Calculated properties

Formula, Space group, Case, Functional, Remark, Mean atomic volume [A^3/atom]
Pb2ZrTiO6, "P4mm, #99", -3% uniaxial strain along [110], DFT (PBEsol), doubtful: it relaxed to a cell whose proportions differ from the given one's by over 8%, 13